[SevenNet-0 (machine-learned potential)] cubic CsPbBr3 (Pm-3m): formation energy from the elements = -1.42 eV per atom